First-principles data

Q: What does transition-state theory on optB88-vdW//r2SCAN+rVV10 give for the reaction [C2H3O2]* + Mo(PhEt)2 → [C2H3O2]Mo(PhEt)* + PhEt (Mo(PhEt)2 = bis(ethylbenzene)molybdenum) at a full inhibitor layer of acetic acid (bound by AcOH + OH* → C2H3O2* + H2O; 3.4 per nm²), less one molecule per cell, on a-SiO2 (4.1 OH/nm²) (supercell area 1.45 nm², p_gas = 10 Pa) (remark: not checked against measurements; a structure isn't fully relaxed; from a constrained structure, not a true saddle; one patch of a glass that a learned potential made; the constraint may raise the top; the products lie above the transition state; the separated products may be too high; the slab has a lower form; with estimated vibrations)?
A: The base-10 logarithm of the per-site net rate in s⁻¹ at 150 °C, assuming no competing reactions is -14.0, the base-10 logarithm of the per-site net rate in s⁻¹ at 250 °C, assuming no competing reactions is -11.1 and the base-10 logarithm of the per-site net rate in s⁻¹ at 350 °C, assuming no competing reactions is -9.1.